{"compound": "monoclinic HfO2", "space_group": "P21/c", "system": "Ag on Hf's site, charge -2, spin 1/2, about C1 symmetry, nucleus: Hf with 7 O at 1.97 to 2.25 Å, 3.82 Å from the atom with the most spin", "method": "r2SCAN on HSE06 geometries", "Voronoi atomic spin population ρ [electrons]": 0.007}